DFT results

According to r2SCAN+rVV10, the reaction N-H* + MoO2Cl2 → N-MoO2Cl* + HCl at a full inhibitor layer of 2,2,6,6-tetramethyl-3,5-heptanedione (enol) (bound by Hthd + NH2* → C11H19O2* + NH3; 1.7 per nm²), less one molecule per cell, on amorphous Si$_3$N$_4$, surface groups: 4.3 NH$_2$/nm² + 4.3 NH/nm² (1.16 nm² cell) (remark: not checked against measurements; its edge-sharing tetrahedra may be unusually reactive; one patch of a glass that a learned potential made; the reference layer relaxed to a lower form; the slab has a lower form) has a transition-state energy (relative to the separated reactants) of 0.00 eV, an activation barrier (from the adsorbed state) of 1.08 eV, a reaction energy (from the separated reactants to the adsorbed products) of -0.32 eV and a reaction energy (from the separated reactants to the separated products) of 0.09 eV.
According to ωB97M-V//PBE0-D3(BJ), the gas-phase reaction LaCl2(OEt) → LaCl2 + OEt (remark: not checked against measurements) has a bond dissociation enthalpy at 298 K of 492.8 kJ/mol, a Gibbs energy of reaction at 298 K and 1 bar of 443 kJ/mol, a Gibbs energy of reaction at 500 K and 1 bar of 407 kJ/mol and a Gibbs energy of reaction at 700 K and 1 bar of 370 kJ/mol.
At the r2SCAN-D4//ωB97X-D3(BJ) level, the gas-phase dissociative electron attachment e⁻ + BiPh3 → BiPh2 + Ph⁻ (remark: not checked against measurements) shows a thermochemical threshold energy at 0 K of 1.56 eV.
At the ωB97M-V without VV10//ωB97X-D3(BJ) level, gaseous SiMe3(CH2Ph) (name: (benzyl)trimethylsilane) (remark: not checked against measurements) shows a mean static electronic polarizability of 21.6 Å³.
At the r2SCAN-D4//ωB97X-D3(BJ) level, the gas-phase addition WO2Cl2 + NH3 → W(NH2O)(OH)Cl2 (remark: not checked against measurements; DFT didn't confirm the whole path; part of the path wasn't followed, so the barrier may be higher; strong spin-orbit coupling is left out) shows a transition-state enthalpy at 298 K (relative to the separated reactants, singlet path, step 2 of 2) of 398.8 kJ/mol.
According to B3LYP-D4/C-PCM, the second transition state in the aqueous cleavage of the Si-Si bond of Si(OH)3-SiH3 (a cluster model of silicon) by OH⁻ (1 further explicit water, etchant at 1 mol/L, associative path; at this point: Si-Si breaks) has a Si-Si distance (bond to the leaving group) of 2.938 Å and a magnitude of the imaginary frequency of 150 cm-1.
At the HISS level, H at an interstitial site near the interface between (001)-oriented bixbyite In$_2$O$_3$ and an amorphous Al$_2$O$_3$ overlayer (4.9 Å into the amorphous Al2O3 from interface 2, bonded to 1 O at charge +1, bonded to 2 Al at charge -1) (remark: one site in one model; one charge is only metastable; the same calculation in HSE06 missed its lab check) shows a transition level above valence band of bixbyite In2O3 (+1/0) of 6.24 eV and a transition level above valence band of bixbyite In2O3 (+1/-1) of 4.68 eV.
According to PBE0-D3(BJ)//ωB97X-D3(BJ), the gas-phase dissociative electron attachment e⁻ + Hacnac → CH3NHC(CH)CH3 + CH3CO⁻ (parent molecule: 4-methylamino-3-penten-2-one) (remark: not checked against measurements) has a thermochemical threshold energy at 0 K of 4.37 eV.
According to r2SCAN+rVV10, the reaction Si-O + HF → Si-F + H-O of one molecule with one Si-O bond in borosilicate glass (BSG) with 4 B atoms per 15 Si atoms (Si$_{30}$B$_8$O$_{72}$ cell) (at one 1.63 Å bond picked as typical, with the attacked Si bonded to 4 O, and the leaving O to 2 Si at an angle of 126° to the bond, before the molecule comes) (remark: the glass is a bond-switching model) has a Bader charge of the attacked Si of 3.26 e and a Bader charge of the leaving O of -1.63 e.
At the r2SCAN+rVV10 level, the reaction [C2H5O]* + MoO2Cl2 → Cl* + [C2H5O]MoO2Cl* at a full inhibitor layer of ethanol (bound by EtOH → C2H5O* + ½ H2; 5.4 per nm²), less one molecule per cell, on Co(0001) (clean surface) (1.47 nm² cell) (remark: not checked against measurements; a lower path may exist; the reference layer relaxed to a lower form; the top may be a constrained point on the way into the layer) shows a transition-state energy (relative to the separated reactants) of -0.64 eV.
According to optB86b-vdW, WS$_2$ (3 layers, stacked AbA BcB CaC) (sites lettered from the bottom, anions in capitals) (remark: not checked against measurements) has a mean electrostatic potential at layer 2's atoms minus layer 1's (from the bottom) of -49.4 mV and a mean electrostatic potential at layer 3's atoms minus layer 2's (from the bottom) of -63.9 mV.
At the r2SCAN ΔSCF level, an In atom (with a share of the trapped electrons; neighbours O at 2.14, 2.14, 2.20 and 2.31 Å; nearest metal Ga at 2.78 Å; 1.9 Å from the defect) at an O vacancy (charge 0; the missing O was bonded to 1 In, 1 Ga and 1 Zn; nearest metals Ga at 1.5 Å, In at 1.9 Å, Zn at 2.2 Å, Ga at 3.3 Å and Ga at 3.4 Å) in amorphous InGaZnO4 of low density (4.75 g/cm³) (remark: not checked against measurements; a learned potential made the glass) shows a core-level In 3d binding-energy shift (relative to its element's mean in the defect-free film) of -0.98 eV.
At the r2SCAN+rVV10 level, AlN(10-10), with one F on each top Al and one H on each top N, after adsorbing 8.6 HF per nm² (0.93 nm² cell) (remark: a rebuilt layer, which a real surface needn't reach) shows a mean Bader charge before the modification (surface Al bonded to 1 F of the added atoms) of 2.52 e, a mean Bader charge after the modification (surface Al bonded to 1 F of the added atoms) of 2.55 e, a mean length of the intact back bonds to N before the modification (surface Al bonded to 1 F of the added atoms) of 1.886 Å and a mean length of the intact back bonds to N after the modification (surface Al bonded to 1 F of the added atoms) of 1.897 Å.
According to HSE06 on r2SCAN geometries, a Ga atom (bonded to 5 O at 1.85 to 2.00 Å) in non-crystalline In–Ga–Zn oxide with [In]:[Ga]:[Zn] = 3:2:1 (defect-free, quenched sample 2) (remark: such values missed their lab check; a learned potential made the glass) has a quadrupole coupling C_Q of ⁷¹Ga of 18.2 MHz.
At the rev-vdW-DF2//r2SCAN+rVV10 level, the reaction Br* + H* → HBr(g) (recombinative desorption) at two neighbouring top atoms (Ge-Br and Ge-H) on Ge(111) with H termination away from the reaction site (1.25 nm² cell) (remark: r2SCAN+rVV10 missed its lab check on barriers; no saddle was found) shows an activation barrier of 2.13 eV.
According to RPBE//rev-vdW-DF2, Rh$_3$Si$_4$ (Pnma) has a formation energy of -0.7 eV per atom.
According to r2SCAN-D4//PBE0-D3(BJ), the gas-phase reaction SiF(OH)3 → Si(OH)3 + F has a bond dissociation enthalpy at 298 K of 665.0 kJ/mol.
According to harmonic transition-state theory on rev-vdW-DF2, the reaction TiCl4* + SiI3* → TiCl3* + SiClI3* on Si-terminated TiSi(210) (axes b < c < a) (remark: this method missed its lab check on barriers; an adsorbate has partly split; close to its periodic image, so may depend on the cell's size; only an estimate, as no saddle converged) has a log10 of the forward rate constant in s⁻¹ (200 °C, per site at unit coverages) of -3.9, a log10 of the forward rate constant in s⁻¹ (300 °C, per site at unit coverages) of -1.0, a log10 of the forward rate constant in s⁻¹ (400 °C, per site at unit coverages) of 1.1 and a log10 of the backward rate constant in s⁻¹ (300 °C, per site at unit coverages) of 2.9.
At the optB88-vdW//rev-vdW-DF2 level, the reaction Ir(C2H4)2Cp(g) + 18 HCOOH(g) → Ir(s) + 27 CO(g) + 31/2 H2(g) + 9 H2O(g) (remark: this method missed its lab check, putting depositions too far uphill) shows an electronic reaction energy of 26.00 eV, a reaction free energy with each gas at 1 bar (200 °C) of -0.49 eV, a reaction free energy with each gas at 1 bar (300 °C) of -5.05 eV and a reaction free energy with each gas at 1 bar (400 °C) of -9.62 eV.
At the RPBE ΔSCF on r2SCAN+rVV10 geometries level, a C atom (bonded to 3 H and C; one of 3 alike) of gaseous triethylantimony (SbEt3) (isolated molecule) (remark: its lab check passed, but lacked some of these elements) shows a core-level C 1s binding energy (from the vacuum level, calibrated to one measured line) of 290.33 eV and a core-level C 1s binding-energy shift (relative to C bonded to 4 H in gaseous CH4) of -0.51 eV.
According to transition-state theory on r2SCAN+rVV10 (no better than guessing on published processes), the initial uptake of RuO4 after the inhibitor trimethoxy(propyl)silane (100 Pa; a layer with a one-molecule gap in each cell wherever it stays) on clean TiN(100) vs. a-SiO$_2$ with 4.1 OH/nm² (precursor at 10 Pa) (remark: this method missed its lab check on sticking probabilities; first steps on ideal surfaces, not a film's selectivity; one patch of a glass that a learned potential made; the limits are for a further step that takes 1 s or no time; the slab has a lower form; this approach missed its lab check on selectivity; uptake on TiN(100) may be too high) has a lower limit of log10 of the uptake rate on TiN(100) over that on SiO2 (150 °C) of 11.3, a lower limit of log10 of the uptake rate on TiN(100) over that on SiO2 (250 °C) of 10.0, a lower limit of log10 of the uptake rate on TiN(100) over that on SiO2 (350 °C) of 9.1, a upper limit of log10 of the uptake rate on TiN(100) over that on SiO2 (150 °C) of 23.4, a upper limit of log10 of the uptake rate on TiN(100) over that on SiO2 (250 °C) of 22.0 and a upper limit of log10 of the uptake rate on TiN(100) over that on SiO2 (350 °C) of 21.1.
According to HSE06 on r2SCAN+rVV10 geometries, cubic rocksalt (B1) GaN with calcium and zirconium substituting 25% and 25% of the cations, respectively (stress-free, one quasi-random Ga24Ca12Zr12N48 cell) (remark: the same calculation in r2SCAN+rVV10 missed its lab check) has an energy relative to the wurtzite phase of 184.9 meV per formula unit.
At the HSE level, a complex of a Mg-on-Hf substitution and a C-on-O substitution (Mg$_\text{Hf}$–C$_\text{O}$) in monoclinic HfO$_2$ (P2$_1$/c) (in its lowest form at each charge) (remark: not checked against measurements) shows a relaxation volume (charge +2, Fermi level at the valence band top) of 1.6 Å³, a relaxation volume (charge +2, Fermi level at the conduction band bottom) of 1.7 Å³, a slope of the formation energy with tensile biaxial strain in the (001) plane (charge +2, Fermi level at the valence band top) of -28 meV/% and a slope of the formation energy with tensile strain under uniaxial stress along [100] (charge +2, Fermi level at the valence band top) of 2 meV/%.
At the DD-RSH-CAM level, a Ta-on-In substitution (Ta$_\text{In}$) in cubic InAs (F$\bar{4}$3m) (remark: a further charge may be stable; this method missed its lab check) shows a highest stable charge of 2 e and a lowest stable charge of 0.00 e.